First-principles data

Calculations on DyCo2Si2 (I4/mmm) with r2SCAN yield a mass density of 7.79 g/cm³, a formation energy ΔEcp relative to the most competing phases of -94 meV/atom and an electronic DOS g(EF) of 0.43 per eV per atom.
With r2SCAN, we obtain for Ti5SnN (titanium tin nitride) (C2/m) a heat of formation of -0.77 eV/atom.
Calculations on hexagonal NbN(10-11) on MgTe(10-10) with r²SCAN+rVV10 yield a shortest distance across the interface of 2.45 Å and an interfacial dipole shift of -0.677 eV.
Calculations on Co2FeAl(111) on top of BAs(111)A, coincidence cell 3 with r²SCAN+rVV10 with HSE06 band edges (remark: this method failed a lab check: a barrier's change between two metals on one substrate) yield an n-SBH of 0.957 eV and a p-SBH of 0.797 eV.